DFT results

Formula	Symmetry	System	Method	Remark	Result
diamond cubic Si	Fd-3m	C on Si's site next to interstitial C, charge 0, spin 1, about D2d symmetry, nucleus: Si with 4 Si at 2.35 to 2.36 Å, 9.24 Å from the atom with the most spin, mean of 8 alike	PBEsol on HSE06 geometries	the isotropic part lacks core polarization	isotropic hyperfine constant a(²⁹Si) -4.73 MHz; anisotropic ²⁹Si hyperfine constant b (A∥ = a + 2b) -0.06 MHz
isolated neutral He–Zr atom pair	-	lowest electronic state found	scalar-relativistic r²SCAN	-	HOMO energy at 0.7 Å -4.16 eV; HOMO energy at 0.8 Å -4.17 eV; HOMO energy at 0.9 Å -4.13 eV; HOMO energy at 1 Å -4.07 eV; HOMO energy at 1.1 Å -2.80 eV; HOMO energy at 1.2 Å -2.89 eV